Calculated properties

BiRbF4 (space group R-3m, #166) by HSE06@PBE => theoretical E_g^dir 6.137 eV
PbCl2 (lead chloride), isolated sheet by SCAN => ionization potential (IP) 7.7 eV
RuPbAs2 (space group R3m, #160), at 4 GPa by PET-OMat-S (machine-learned potential) => V/N 25 Å³/atom
IrSr2O2S2 (space group Imm2, #44) by PBE => V/N 19 Å³/atom